compound; space group; system; lab value; theory; remark; result
NbN; I4_1md; biaxially strained by -2.4% in the (001) plane; unstrained NbN (phase not stated): band gap 0 eV (a metal, no gap); DFT (PBEsol); -; calculated band gap 0.00 eV
ZrW2Mo2C5; P3m1; -; -; DFT (PBEsol); -; bulk modulus 337 GPa
MgRhSi; P-62m; -; -; r2SCAN meta-GGA; -; density of states within about 0.2 eV of the Fermi level 0.325 states/eV per atom
PtCuAsS2; Cmc2_1; -; -; DFT (PBEsol); -; formation energy -0.44 eV/atom
AlAsGeSe; P3m1; -; -; rVV10; -; "elastic constant C13 16.40 GPa; elastic constant C33 31.62 GPa; elastic constant C44 10.80 GPa; Poisson's ratio (Hill average) 0.255"
Sc2ZrPdCu2Al3; Amm2; -; -; PET-OMat-S (machine-learned potential); without LO-TO splitting; highest zone-center phonon 320 cm-1
Ti8CN; Fm-3m; -; -; DFT-LDA; doubtful: it includes the strain energy of another functional's geometry; energy of mixing from Ti4N and Ti4C in the Pm-3m structure -4.471 meV/atom
NiAs-type NbS; -; biaxially strained by +3% in the (10-10) plane; -; HSE06 hybrid DFT; without LO-TO splitting; highest zone-center phonon 361 cm-1
Au6Pd; P4/mmm; -; -; HISS+SOC; -; density of states within about 0.2 eV of the Fermi level 0.232 states/eV per atom
K2Tl3InBr6; C2; -; -; DFT (PBEsol); -; volume 35.1 Å³/atom
NaLiCl2; Amm2; -; -; r²SCAN+D3(BJ)-ATM; -; volume 23.2 Å³/atom
PdNiIn3; P3m1; -; -; PET-OMat-S (machine-learned potential); -; bulk modulus 89 GPa
I3F; Cmc2_1; -; -; sX-LDA; -; "calculated smallest direct gap 1.973 eV; hole mass (harmonic mean over directions) 1.422 m_e"
Li4H2O2BrCl; Pm; -; -; vdW-DF-C09; -; formation energy -1.76 eV/atom
Pb2CdSnS4; Pmm2; -; -; HISS; -; calculated band gap 0.27 eV
NbRhCu; I4mm; -; -; DFT (PBEsol); -; volume 14.4 Å³/atom
SrCu2Al; C2/m; -; -; HISS+SOC; -; calculated band gap 0.00 eV
WZrC2; R-3m; -; -; HSE06 hybrid DFT; -; calculated band gap 0.00 eV
IrCo2Al3; Cmmm; -; -; r2SCAN meta-GGA; -; formation energy -0.70 eV/atom
HfGeN2O; I4mm; in the HfZrN2O lattice; -; r2SCAN meta-GGA; -; density of states within about 0.2 eV of the Fermi level 0.059 states/eV per atom
BaMnN3; Cmcm; -; -; SevenNet-l3i5 (machine-learned potential); -; formation energy -0.56 eV/atom
InGa4P5; Imm2; -; -; HSE06 hybrid DFT; doubtful; electron effective mass 0.34 m_e
RuCu8; I4/mmm; -; -; GFN1-xTB (tight binding); without LO-TO splitting; highest zone-center phonon 146 cm-1
SrPdO3; P6_3mc; -; -; DFT (PBEsol); without LO-TO splitting; highest zone-center phonon 627 cm-1